Calculated properties

formula & symmetry & case & functional & result \\
\hline
CuInSeS & I2_12_12_1 & - & r²SCAN & mass density 5.26 g/cm^3; energy relative to competing phases 5 meV atom⁻¹; cohesive energy per atom 3.54 eV atom⁻¹ \\
CsScBr4 & P-1 & - & HSE & calculated smallest direct gap 4.52 eV; calculated band gap including spin-orbit coupling 4.42 eV; mass density 3.60 g/cm^3; energy relative to competing phases 16 meV atom⁻¹ \\
chalcopyrite BeSiN2 & I-42d & temperature: 300 & GGA-PBEsol & κ_L along the c axis at 300 K from the phonon BTE with PBEsol 208.05 W/m-K \\
KHg2NbMo2Te2Se4 & Cmcm & - & r2SCAN+rVV10 & mass density 7.39 g/cm^3; energy relative to competing phases 29 meV atom⁻¹; cohesive energy per atom 3.74 eV atom⁻¹ \\